DFT (PBEsol) predicts that a neutral missing O atom (V(O)) (site 3 of 3) in Sn3GeO8 in Immm, no. 71 (24-atom cell, from the pure elements) has an E_f of 3.87 eV.